Computed values

We ran DD-RSH-CAM on K3YB2O6 in Pnnm and found that its computed width of the largest electronic gap close to E_F is 7.364 eV and its computed energy gap between occupied and unoccupied states is 7.364 eV.

We ran HSE06+D3(BJ) on Sc_V (4-fold site) in β-vanadium pentoxide (on 1 of 8 sublattice sites) (remark: doubtful) and found that its computed width of the largest electronic gap close to E_F is 1.447 eV. When undoped V2O5 (Pmmn) is measured, the band gap is 2.1 eV.

We ran HSE06 on the (001) surface of BiGaO3 in Pcca (5.0 Å film) and found that its computed bandgap is 3.62 eV.

When Ta_Ag in 3R-silver indium oxide (on 1 of 7 sublattice sites) is calculated with r2SCAN (remark: doubtful: differences from other cells or methods may come from unequal k-meshes, smearings or other settings), the highest spin moment of any atom is 0.723 Bohr magnetons.

We ran r2SCAN on a (11-20)-oriented surface of magnesium cadmium zinc telluride (MgCd3ZnTe5) in R3m, #160 (d_slab = 9.0 Å) and found that its electron affinity (EA) is 3.54 eV.

When the (100) surface of Cs2IrClBr5 in I4mm (7.4 Å film) is calculated with LDA, the vacuum work function is 5.97 eV.

We ran r2SCAN on a neutral Zn vacancy in ZrRhZnIn in F-43m (32-atom cell) and found that its average outward movement of the atoms coordinating the defect site is -0.089 Å and its maximum host-atom displacement is 0.151 Å.

When the (11-20) surface of ZrTiB4 in P6/mmm (4.6 Å film) is calculated with PBEsol+DMFT, the largest paramagnetic-state d-shell local moment at long times is 0.113 Bohr magnetons, the max. instantaneous d moment is 1.536 Bohr magnetons and the mass enhancement factor is 1.057.